Computed values

* an O vacancy with added F near the interface of amorphous HfO2 on amorphous InGaZnO4, 2.0 Å into the amorphous InGaZnO4 from interface 2: r2SCAN meta-GGA (remark: one site in one model; a nearby site is lower; a lower state of another sort isn't counted; a lower structure may be missing; not checked against measurements) defect passivation energy, F₂ molecule reference, mid-gap Fermi level of amorphous InGaZnO₄ (negative = energy released) -3.06 eV, energy change on passivation from HF, evolving 1/2 H₂, with the Fermi level at midgap of amorphous InGaZnO₄ (exothermic < 0) -0.25 eV
* SiH₃CH₂CHCH₂(a) → CH₂CHCH₂(a) + SiH₃(a), CoSi₂(110), Co/Si termination: rev-vdW-DF2 (remark: not checked against measurements) reaction energy E_rxn, non-interacting separate adsorbates -0.55 eV
* amorphous In-Ga mixed oxide with a molar In-to-Ga ratio of 1:5, O atom (bonded to 3 Ga; 2.02 Å from the defect) at an O vacancy (charge +2; the missing O was bonded to 3 Ga; nearest metals Ga at 1.7 Å, Ga at 2.1 Å, Ga at 2.2 Å, Ga at 2.5 Å and Ga at 3.3 Å): LAK on r²SCAN geometries (remark: such values missed their lab check; a learned potential made the glass) ¹⁷O NMR quadrupolar coupling parameter C_Q -2.25 MHz
* InSb (F-43m) with Si on 3.12% of the In sites (4.5×10²⁰ cm⁻³), periodic array of neutral dopants, at the undoped r2SCAN+rVV10 lattice, no spin-orbit coupling: LAK on r²SCAN geometries (remark: not checked against measurements) computed band gap Eg of the undoped host 0.346 eV
* a-C:H with 36 at.% H (modeled as C₉₆H₅₄), reaction C=C + NH3 → C(NH2)-CH of one molecule with one C=C bond, at one 1.36 Å bond picked for a low transition state, with the attacked C bonded to 3 C, and the double bond's other C to 3 C at angles of 117° and 124° to the bond, at the transition state: r²SCAN+rVV10 (remark: the glass is a bond-switching model) wavenumber of the imaginary mode with the remaining glass immobilised 1408 cm^-1, distance from the attacked C to the double bond's other C 1.55 Å, interatomic distance from the attacked C center to the N of the reacting molecule 1.53 Å, internuclear distance r from the transferred H to the N of the attacking molecule 1.20 Å, distance from the double bond's other C to the transferred H 1.61 Å
* hydroxylated monoclinic HfO2(-111), with 2.3 terminal OH and 2.3 bridging OH per nm², band of the Hf-O stretch of OH bonded to two Hf (one mode per cell) at the reacting site before the step O-MoF5* + H2O → O-MoF4(OH)* + HF (earlier: MoF6 binds at O-H and loses F as HF), 1.3 nm² cell: DFT (PBEsol) (remark: such values missed their lab check in r2SCAN+rVV10; other bonds also changed, which the equation doesn't show; less sure, as it couples to atoms that were held) harmonic wavenumber 518 cm^-1
* Zn₂SnO₄ (P₄₁₂₂) with a 1.56% Cl fraction on the O sublattice (7.7×10²⁰ cm⁻³), periodic array of neutral dopants, site beside 3 Zn and 1 Sn, at the undoped r2SCAN lattice, no spin-orbit coupling: LAK on r²SCAN geometries (remark: not checked against measurements) penetration of the Fermi level into the rigid conduction band of the undoped host filled with as many electrons 0.945 eV, Fermi-level DOS of the undoped crystal in the rigid-band approximation (RBA) at the same electron density n 1.5e+21 per eV per cm³
* bilayer of WSiGeN4 (N-Ge-N-W-N-Si-N from the bottom) on WSiGeN4 (N-Si-N-W-N-Ge-N from the bottom) in AbBcBbA BcCaCcB stacking, bottom-up stacking notation, uppercase anions: HSE06 on r²SCAN+rVV10 geometries (remark: not checked against measurements) valence-band maximum (VBM) at Γ vs. vacuum above the slab -5.182 eV, layer-resolved VBM weight (layer 1, numbered bottom to top) 72 %, layer-resolved VBM weight (layer 2, numbered bottom to top) 28 %, E_CBM(K) − E_vac (top side) -3.128 eV, layer-resolved CBM weight (layer 1, numbered bottom to top) 0.00 %, layer-resolved CBM weight (layer 2, numbered bottom to top) 100 %
* α-gallia (R3̄c), Cl dopant on an O site (ClO), [defect] = 1×10²⁰ cm⁻³, q = +1, ignoring scattering from mobile carriers: HSE06 (partly with r²SCAN force constants) + T-matrix and Boltzmann transport (remark: the same calculation in r2SCAN missed its lab check on dopants that give free carriers; the defect's scattering is probably a little low) average defect scattering rate of 1.5 THz phonons from the force-constant difference alone 1.2 ns⁻¹, average defect scattering rate of 2 THz phonons from the force-constant difference alone 4.6 ns⁻¹, average defect scattering rate of 3 THz phonons from the force-constant difference alone 69 ns⁻¹, average defect scattering rate of 4 THz phonons from the force-constant difference alone 83 ns⁻¹, average defect scattering rate of 6 THz phonons from the force-constant difference alone 68 ns⁻¹, average defect scattering rate of 8 THz phonons from the force-constant difference alone 120 ns⁻¹
* NH₂ on Ir(111) with 1.9 preadsorbed CH₂CHCH₂ per nm², surface cell area 1.03 nm²: optB88-vdW//rev-vdW-DF2 (remark: the same calculation in rev-vdW-DF2 missed its lab check on clean surfaces) reaction energy of formation from gaseous NH₃ and gaseous H₂ -0.29 eV, shift in adsorption energy vs. the clean surface (positive if weaker) 0.18 eV
* O vacancy near the SiO₂/polar-Al₀.₂₅Ga₀.₇₅N interfaces, d = 1.4 Å into a-SiO₂ from the metal-polar (0001) Al₀.₂₅Ga₀.₇₅N interface (#1), site coordinated by 1 Ga and 2 Si: r2SCAN meta-GGA (remark: one site in one model; includes a wider rearrangement of the stack; not converged with the cell's size; the same calculation in HSE06 missed its lab check) trap energy ET − EV for the +2/0 transition, with respect to the Al₀.₂₅Ga₀.₇₅N valence band 2.18 eV, trap energy ET − EV for the 0/-2 transition, with respect to the Al₀.₂₅Ga₀.₇₅N valence band 2.71 eV
* MgSiO₃ glass, one He atom, at one cell's bottleneck, in a ring of 3 Mg, 3 Si and 6 O atoms, centred 1.73 Å from the nearest atom of the undisturbed glass, closest contact He to Mg 1.93 Å: transition-state theory on r²SCAN+rVV10 (remark: not checked against measurements; a learned potential made the glass; uncertain by an order of magnitude or more; a real film may be far more permeable) common logarithm of that cell's permeation coefficient in mol/(m s Pa) for a dilute gas at 25 °C -33.2, common logarithm of that cell's permeation coefficient in mol/(m s Pa) for a dilute gas at 200 °C -26.0, common logarithm of that cell's permeation coefficient in mol/(m s Pa) for a dilute gas at 400 °C -22.3, common logarithm of that cell's permeation coefficient in mol/(m s Pa) for a dilute gas at 900 °C -18.5
* AlBrI₂* → AlI₂* + Br* on the Al-terminated D0₂₃ ZrAl₃(110) surface: harmonic transition-state theory on rev-vdW-DF2 (remark: this method missed its lab check on barriers) 200 °C forward rate constant, log10(k/s⁻¹) 12.2, 300 °C forward rate constant, log10(k/s⁻¹) 12.3, 400 °C forward rate constant, log10(k/s⁻¹) 12.3, log10 of the reverse reaction rate per site in s⁻¹ at unit coverages and 300 °C 10.9, log10 of the reaction probability per gas-surface collision at 300 °C 0.0
* O_i defect in amorphous In-Ga-Zn oxide, cation ratio In:Ga:Zn = 4:1:1, site hosting a peroxo group at defect charge 0, one O neighboring Zn at 2.01 Å and In at 2.21 and 2.65 Å, its partner In at 2.20 and 2.26 Å, Fermi level at the bottom of the conduction band, with respect to 1/2 O₂: r2SCAN meta-GGA (remark: a learned potential made the glass; not checked against measurements, and a related check on crystals missed; one site in one model) charged-state formation energy (q = -2) -0.49 eV
* reaction of SiHCl(NH₂)₂ with NH₃ to form SiH(NH₂)₃ and HCl in the gas phase: r²SCAN-D4//ωB97X-D3(BJ) (remark: the same calculation in ωB97M-V missed its lab check on activation energies) 298 K enthalpy of the transition structure for elementary step 2 of 2 on the singlet PES relative to infinitely separated reactants -4.7 kJ mol⁻¹
* bilayer of GaSe-type GaInS2 (S-Ga-In-S from the bottom) on SnS2 with its upper layer shifted 5/12 of the cell's long diagonal from AbC CaaC stacking, bottom-up site labels, anion sites upper case, layers lattice-matched by strain, AbC AbbA located at 1/3: r²SCAN+rVV10 (remark: not checked against measurements) energy relative to AbC AbbA stacking 9.11 meV per unit cell, vertical distance between the nearest atomic planes of adjacent layers 3.156 Å, Δφ (electrostatic potential in vacuum, above minus below) -403.5 mV